Calculations on AlB2-type niobium diboride with PBEsol yield a DOS near EF (about ±0.2 eV) of 0.330 states/eV per atom and an average band velocity magnitude at EF of 8.349 10⁵ m/s.